zinc-blende Si0.5Ge0.5 (space group #216), yttrium substitutional on silicon, an ordered alloy, net spin 1 μB at charge 0 and 0 μB at charge -1 by HSE06 + one-dimensional multiphonon theory (remark: from an extrapolated curve; such values missed their lab check badly, and real capture can be far faster) => hole trapping cross-section at 150 K, direct multiphonon mechanism, trap charge -1 before capture 2.5e-14 cm², hole trapping cross-section at 450 K, direct multiphonon mechanism, trap charge -1 before capture 2.8e-14 cm²